Simulation summary

At the PBE0-D3(BJ)//ωB97X-D3(BJ) level, the gas-phase dissociative ionization e⁻ + Ru(Me-amd)2(CO)2 → Ru(Me-amd)(CO)2⁺ + Me-amd + 2 e⁻ (Me-amd: N,N'-dimethylacetamidinato) (remark: not checked against measurements; a ground state's spin is unsure) shows a thermochemical reaction threshold ΔE(0 K) of 10.03 eV.